Relaxed structures from a DFT study of the etch step (*N)(*O)2SiF + HF(g) → (*O)2SiF2 + *NH (HF breaking the Si-N back bond) on amorphous Si2N2O with 1.7 NH2, 3.4 OH and 3.4 NH per nm²

They can include metastable forms, forms that only their symmetry keeps from distorting, and reference structures, such as a clean host or a free molecule. Many lattices were held, and may come from another functional. Learned potentials proposed many of the starting structures, and made any amorphous part.

A slab (2 F, 23 H, 37 N, 18 O and 35 Si atoms), relaxed in r2SCAN+rVV10 with the first 43 atoms held:
115
Lattice="10.922 0 0 0.0679 10.7905 0 0 0 25" pbc="T T F"
H 0.708 9.594 6
H 10.115 7.177 6.79
N 0.896 10.101 6.853
H 7.609 5.787 6.981
H 4.85 7.588 7.139
H 3.106 3.447 7.18
H 0.412 4.178 7.151
H 6.426 8.573 7.28
H 3.903 5.499 7.486
H 7.761 3.693 7.649
O 9.733 1.228 7.785
H 4.053 0.94 7.923
N 7.094 8.241 7.956
Si 10.594 10.637 7.956
N 2.712 3.195 8.079
Si 4.576 6.609 8.206
Si 7.427 6.565 8.23
Si 10.137 7.73 8.165
N 9.49 9.339 8.226
N 7.232 0.273 8.261
Si 1.631 9.395 8.302
H 3.095 9.39 8.338
N 7.762 3.069 8.437
Si 1.142 3.917 8.402
H 6.286 0.528 8.525
Si 8.35 1.501 8.583
N 0.922 7.84 8.628
Si 3.59 1.934 8.909
Si 7.85 9.495 8.861
N 6.018 6.035 9.082
N 8.939 6.819 9.06
N 0.775 10.541 9.269
N 3.588 7.161 9.469
O 0.424 2.97 9.571
N 1.164 5.246 9.554
Si 1.85 6.815 9.665
O 4.874 2.335 9.835
O 2.588 1.441 10.069
Si 8.107 3.356 10.133
N 8.503 1.684 10.305
N 9.365 4.446 10.44
Si 9.002 6.091 10.548
Si 0.161 4.258 10.594
Si 1.461 0.435 10.607
N 7.657 9.652 10.609
Si 6.16 5.46 10.726
N 6.684 3.824 10.952
Si 7.772 0.53 11.249
Si 3.831 7.164 11.187
Si 5.577 2.553 11.292
O 10.338 6.603 11.291
N 2.1 7.247 11.349
O 2.454 10.024 11.259
N 7.519 6.306 11.38
O 4.783 5.865 11.492
N 0.447 1.039 11.89
N 6.266 1.09 11.946
O 4.39 8.358 12.139
Si 1.804 8.775 12.062
N 0.135 9.107 12.071
N 0.425 4.021 12.325
Si 7.958 9.213 12.324
O 4.65 3.318 12.372
Si 10.417 7.643 12.548
N 8.804 10.728 12.529
Si 10.47 10.614 12.684
Si 0.849 2.417 12.867
Si 7.986 6.418 13.023
N 8.819 7.913 12.963
Si 5.913 0.177 13.434
N 2.469 2.232 13.351
N 6.624 9.335 13.409
Si 3.711 3.357 13.653
Si 10.725 5.079 13.704
N 0.354 6.743 13.703
N 2.305 8.678 13.713
Si 3.982 8.972 13.653
N 4.297 10.685 13.726
N 8.966 5.161 13.758
O 3.213 4.789 14.199
O 10.917 2.152 14.258
N 6.846 6.467 14.264
O 10.728 10.473 14.309
Si 3.23 1.09 14.427
O 6.6 0.993 14.651
Si 6.443 8.113 14.707
Si 1.361 7.684 14.772
N 4.395 2.383 14.965
O 6.667 3.833 14.97
Si 7.692 5.102 15
N 4.769 8.225 14.95
Si 0.314 0.883 15.243
N 0.573 4.569 15.16
H 4.251 7.477 15.406
N 2.004 0.661 15.533
H 0.312 3.639 15.457
Si 2.199 5.019 15.484
H 10.754 9.091 15.542
Si 6.485 2.313 15.575
H 4.018 2.775 15.835
N 2.328 6.683 15.782
O 0.49 8.479 15.903
O 7.357 8.519 15.995
F 8.03 2.196 16.182
H 2.268 10.731 16.222
H 7.727 7.765 16.474
H 9.548 1.265 16.617
N 8.282 5.407 16.567
H 9.266 5.636 16.644
O 10.494 1.035 16.66
O 2.774 4.123 16.729
H 2.194 6.941 16.755
F 5.813 2.239 17.027
H 2.152 3.715 17.337
H 8.012 4.783 17.315

A slab (2 F, 23 H, 37 N, 18 O and 35 Si atoms), relaxed in r2SCAN+rVV10 with the first 43 atoms held:
115
Lattice="10.922 0 0 0.0679 10.7905 0 0 0 25" pbc="T T F"
H 0.708 9.594 6
H 10.115 7.177 6.79
N 0.896 10.101 6.853
H 7.609 5.787 6.981
H 4.85 7.588 7.139
H 3.106 3.447 7.18
H 0.412 4.178 7.151
H 6.426 8.573 7.28
H 3.903 5.499 7.486
H 7.761 3.693 7.649
O 9.733 1.228 7.785
H 4.053 0.94 7.923
N 7.094 8.241 7.956
Si 10.594 10.637 7.956
N 2.712 3.195 8.079
Si 4.576 6.609 8.206
Si 7.427 6.565 8.23
Si 10.137 7.73 8.165
N 9.49 9.339 8.226
N 7.232 0.273 8.261
Si 1.631 9.395 8.302
H 3.095 9.39 8.338
N 7.762 3.069 8.437
Si 1.142 3.917 8.402
H 6.286 0.528 8.525
Si 8.35 1.501 8.583
N 0.922 7.84 8.628
Si 3.59 1.934 8.909
Si 7.85 9.495 8.861
N 6.018 6.035 9.082
N 8.939 6.819 9.06
N 0.775 10.541 9.269
N 3.588 7.161 9.469
O 0.424 2.97 9.571
N 1.164 5.246 9.554
Si 1.85 6.815 9.665
O 4.874 2.335 9.835
O 2.588 1.441 10.069
Si 8.107 3.356 10.133
N 8.503 1.684 10.305
N 9.365 4.446 10.44
Si 9.002 6.091 10.548
Si 0.161 4.258 10.594
Si 1.454 0.444 10.613
N 7.649 9.643 10.602
Si 6.158 5.459 10.726
N 6.684 3.826 10.947
Si 7.769 0.523 11.229
Si 3.834 7.166 11.187
Si 5.57 2.561 11.29
O 10.338 6.605 11.291
N 2.104 7.259 11.344
O 2.456 10.038 11.265
N 7.519 6.302 11.39
O 4.783 5.865 11.491
N 0.424 1.039 11.899
N 6.259 1.082 11.911
O 4.413 8.356 12.135
Si 1.811 8.785 12.062
N 0.14 9.113 12.069
N 0.417 4.008 12.334
Si 7.959 9.211 12.313
O 4.691 3.325 12.407
Si 10.43 7.646 12.547
N 8.793 10.719 12.514
Si 10.457 10.609 12.682
Si 0.845 2.403 12.896
Si 7.999 6.433 13.024
N 8.828 7.924 12.958
N 2.476 2.204 13.279
Si 5.914 0.193 13.395
F 8.453 2.529 13.352
N 6.641 9.358 13.419
Si 3.678 3.356 13.647
Si 4.005 8.977 13.647
Si 10.788 5.098 13.7
N 0.399 6.76 13.682
N 2.329 8.688 13.705
N 4.334 10.687 13.728
N 9.035 5.245 13.786
O 3.174 4.821 14.1
O 0.079 2.113 14.344
N 6.881 6.486 14.301
O 10.65 10.461 14.316
Si 3.225 1.086 14.396
O 6.596 1.14 14.578
Si 7.632 2.349 14.681
Si 6.46 8.142 14.724
Si 1.395 7.687 14.764
N 4.169 2.412 15.001
N 4.788 8.232 14.952
O 7.025 3.796 15.084
Si 7.843 5.237 15.063
N 0.615 4.596 15.158
Si 0.376 0.786 15.265
N 2.039 0.501 15.444
H 5.075 2.352 15.427
H 4.262 7.485 15.406
H 0.363 3.683 15.509
Si 2.259 5.031 15.475
H 10.755 9.069 15.513
N 2.373 6.701 15.771
F 8.61 1.991 15.873
O 0.496 8.468 15.883
O 7.372 8.566 16.007
H 2.334 10.554 16.1
H 3.292 3.381 16.442
H 7.833 7.827 16.434
N 8.436 5.643 16.604
O 2.815 4.184 16.737
H 9.438 5.786 16.676
H 2.242 6.945 16.748
O 10.724 0.77 16.771
H 9.773 0.84 16.88
H 8.084 5.179 17.429

A slab (2 F, 23 H, 37 N, 18 O and 35 Si atoms), relaxed in r2SCAN+rVV10 with the first 43 atoms held:
115
Lattice="10.922 0 0 0.0679 10.7905 0 0 0 25" pbc="T T F"
H 0.708 9.594 6
H 10.115 7.177 6.79
N 0.896 10.101 6.853
H 7.609 5.787 6.981
H 4.85 7.588 7.139
H 3.106 3.447 7.18
H 0.412 4.178 7.151
H 6.426 8.573 7.28
H 3.903 5.499 7.486
H 7.761 3.693 7.649
O 9.733 1.228 7.785
H 4.053 0.94 7.923
N 7.094 8.241 7.956
Si 10.594 10.637 7.956
N 2.712 3.195 8.079
Si 4.576 6.609 8.206
Si 7.427 6.565 8.23
Si 10.137 7.73 8.165
N 9.49 9.339 8.226
N 7.232 0.273 8.261
Si 1.631 9.395 8.302
H 3.095 9.39 8.338
N 7.762 3.069 8.437
Si 1.142 3.917 8.402
H 6.286 0.528 8.525
Si 8.35 1.501 8.583
N 0.922 7.84 8.628
Si 3.59 1.934 8.909
Si 7.85 9.495 8.861
N 6.018 6.035 9.082
N 8.939 6.819 9.06
N 0.775 10.541 9.269
N 3.588 7.161 9.469
O 0.424 2.97 9.571
N 1.164 5.246 9.554
Si 1.85 6.815 9.665
O 4.874 2.335 9.835
O 2.588 1.441 10.069
Si 8.107 3.356 10.133
N 8.503 1.684 10.305
N 9.365 4.446 10.44
Si 9.002 6.091 10.548
Si 0.161 4.258 10.594
Si 1.455 0.443 10.609
N 7.656 9.658 10.613
Si 6.161 5.465 10.729
N 6.687 3.827 10.956
Si 3.831 7.175 11.189
Si 7.771 0.537 11.258
Si 5.566 2.565 11.289
O 10.333 6.605 11.294
N 2.101 7.256 11.346
O 2.448 10.036 11.27
N 7.524 6.304 11.393
O 4.794 5.888 11.497
N 0.425 1.044 11.88
N 6.266 1.108 11.966
O 4.389 8.37 12.145
Si 1.799 8.781 12.064
N 0.128 9.107 12.058
O 4.601 3.359 12.307
N 0.415 4.023 12.322
Si 7.963 9.213 12.322
N 8.799 10.729 12.54
Si 10.425 7.642 12.552
Si 10.47 10.613 12.682
Si 0.813 2.418 12.876
Si 8.006 6.418 13.033
N 8.824 7.915 12.978
N 2.439 2.229 13.315
Si 5.91 0.175 13.44
N 6.629 9.335 13.412
Si 3.659 3.374 13.594
Si 10.762 5.069 13.717
N 0.364 6.742 13.698
N 2.299 8.68 13.716
Si 3.971 8.978 13.66
N 4.298 10.687 13.744
N 8.987 5.16 13.786
O 3.186 4.827 14.102
O 10.87 2.146 14.257
N 6.852 6.442 14.28
O 10.752 10.452 14.296
Si 3.22 1.123 14.406
O 6.591 1.001 14.697
Si 6.436 8.097 14.695
Si 1.368 7.675 14.781
N 4.349 2.421 14.876
O 6.795 3.702 14.906
Si 7.691 5.056 14.96
N 4.772 8.218 14.951
N 0.648 4.556 15.13
Si 0.294 0.881 15.238
Si 5.982 2.361 15.334
H 4.233 7.485 15.414
N 1.996 0.692 15.51
Si 2.265 5.023 15.472
H 10.769 9.087 15.543
H 0.247 3.846 15.727
N 2.367 6.695 15.777
O 0.489 8.463 15.909
O 7.4 8.407 15.981
H 2.201 0.023 16.246
H 7.491 9.328 16.248
H 3.3 3.38 16.537
O 10.393 0.864 16.613
N 8.239 5.205 16.604
O 2.848 4.209 16.747
H 8.684 6.104 16.785
H 2.226 6.931 16.755
F 6.13 2.261 16.911
H 10.124 1.718 16.997
H 9.209 4.125 16.994
F 9.861 3.401 17.274
H 7.497 5.087 17.289

A slab (1 F, 22 H, 37 N, 18 O and 35 Si atoms), relaxed in r2SCAN+rVV10 with the first 43 atoms held:
113
Lattice="10.922 0 0 0.0679 10.7905 0 0 0 25" pbc="T T F"
H 0.708 9.594 6
H 10.115 7.177 6.79
N 0.896 10.101 6.853
H 7.609 5.787 6.981
H 4.85 7.588 7.139
H 3.106 3.447 7.18
H 0.412 4.178 7.151
H 6.426 8.573 7.28
H 3.903 5.499 7.486
H 7.761 3.693 7.649
O 9.733 1.228 7.785
H 4.053 0.94 7.923
N 7.094 8.241 7.956
Si 10.594 10.637 7.956
N 2.712 3.195 8.079
Si 4.576 6.609 8.206
Si 7.427 6.565 8.23
Si 10.137 7.73 8.165
N 9.49 9.339 8.226
N 7.232 0.273 8.261
Si 1.631 9.395 8.302
H 3.095 9.39 8.338
N 7.762 3.069 8.437
Si 1.142 3.917 8.402
H 6.286 0.528 8.525
Si 8.35 1.501 8.583
N 0.922 7.84 8.628
Si 3.59 1.934 8.909
Si 7.85 9.495 8.861
N 6.018 6.035 9.082
N 8.939 6.819 9.06
N 0.775 10.541 9.269
N 3.588 7.161 9.469
O 0.424 2.97 9.571
N 1.164 5.246 9.554
Si 1.85 6.815 9.665
O 4.874 2.335 9.835
O 2.588 1.441 10.069
Si 8.107 3.356 10.133
N 8.503 1.684 10.305
N 9.365 4.446 10.44
Si 9.002 6.091 10.548
Si 0.161 4.258 10.594
Si 1.457 0.44 10.61
N 7.653 9.657 10.608
Si 6.163 5.466 10.729
N 6.687 3.828 10.954
Si 3.832 7.171 11.187
Si 7.769 0.535 11.253
Si 5.569 2.566 11.287
O 10.337 6.606 11.291
N 2.102 7.254 11.347
O 2.451 10.033 11.27
N 7.523 6.307 11.392
O 4.793 5.883 11.496
N 0.431 1.039 11.89
N 6.267 1.108 11.963
O 4.392 8.365 12.14
Si 1.805 8.779 12.068
N 0.135 9.108 12.074
O 4.601 3.361 12.301
N 0.416 4.02 12.324
Si 7.961 9.207 12.315
N 8.797 10.726 12.533
Si 10.424 7.64 12.553
Si 10.464 10.611 12.684
Si 0.826 2.419 12.873
Si 8.003 6.414 13.036
N 8.825 7.915 12.97
N 2.45 2.233 13.32
Si 5.92 0.168 13.432
N 6.627 9.329 13.401
Si 3.672 3.377 13.595
Si 10.742 5.075 13.717
N 0.364 6.745 13.706
N 2.311 8.675 13.719
Si 3.987 8.97 13.656
N 4.309 10.681 13.735
N 8.984 5.162 13.767
O 3.186 4.823 14.109
O 10.907 2.138 14.272
N 6.869 6.451 14.294
O 10.708 10.458 14.314
Si 3.244 1.121 14.392
O 6.599 0.99 14.694
Si 6.45 8.096 14.701
O 6.8 3.698 14.828
Si 1.379 7.668 14.78
N 4.363 2.419 14.873
Si 7.709 5.051 14.992
N 4.78 8.217 14.954
N 0.622 4.561 15.139
Si 0.335 0.86 15.225
Si 6.008 2.372 15.306
H 4.252 7.471 15.407
N 2.027 0.643 15.493
Si 2.247 5.006 15.468
H 0.276 3.742 15.612
H 10.763 9.061 15.557
N 2.361 6.675 15.781
O 0.531 8.485 15.917
O 7.406 8.471 15.975
H 2.291 10.631 16.085
H 7.446 9.403 16.213
H 3.382 3.402 16.477
O 10.448 0.916 16.627
N 8.211 5.123 16.591
O 2.797 4.135 16.725
H 2.211 6.91 16.758
F 6.17 2.294 16.885
H 8.655 5.946 16.969
H 7.792 4.539 17.299
H 0.018 1.154 17.415
